DFT results

La1 P2 Pd1 Rh1 (space group P4/nmm, No. 129) by hybrid DFT (HSE06) → computed band gap Eg 0.0 eV
Al1 Au1 Mg2 (space group Fmmm, No. 69) by DFT (r2SCAN) → average volume per atom 18 Å3/atom
cubic MgO₂, Pt incorporated on the Mg sublattice, with 25% platinum by PBEsol+SOC → net spin magnetic moment per cell 2.03 Bohr magnetons, largest atomic spin magnetic moment 0.277 Bohr magnetons, maximum absolute site-resolved orbital moment m_orb 0.081 Bohr magnetons
Al1 Ga3 N4 (space group Cm, No. 8), (0 1 0)-oriented surface, 7.9 Å slab by PET-OMat-S (machine-learned potential) → surface energy per unit area 1.8 J/m^2
Al2S2Te (space group I41md) by MS0 → average volume per atom 26 Å3/atom
Rb2 S4 Sn1 Th1 (space group P2/m, No. 10), Cs incorporated on the Rb sublattice (site 2 of 2), 1 out of 8 by DFT-PBEsol → substitutional energy 0.0 eV
Ag1 Cu2 Sb2 Sr1 (space group P-3m1, No. 164), (10-10)-oriented surface, 11.4 Å slab by r2SCAN+SOC → computed band gap Eg 0.0 eV
Cu2 Mg4 Y1 (space group R-3m, No. 166), (10-11)-oriented surface, 12.2 Å slab by DFT (r2SCAN) → surface energy per unit area 1.0 J/m^2